First-principles data

According to r²SCAN+rVV10, a short-circuited Mo(110)/HfO₂(001)/Mo(110) capacitor with a polar Pca2_1 film (8 cation planes thick, bcc Mo strained to fit the film, abrupt single-domain model, polarization counted from cubic fluorite, with 1/2 O added and 1/2 H added for each outermost cation at its top interface, polarized away from the top interface, at the interface that the polarization points away from) (remark: not checked against measurements) has an areal density of contacts between hydrogen in the film and molybdenum in the electrode of 7.6 per nm², a min. contact length (film H to electrode Mo) of 1.81 Å, an avg. contact length, film H to electrode Mo of 1.92 Å, an areal density of contacts between oxygen in the film and molybdenum in the electrode of 26.7 per nm², a min. contact length (film O to electrode Mo) of 2.03 Å and an avg. contact length, film O to electrode Mo of 2.16 Å.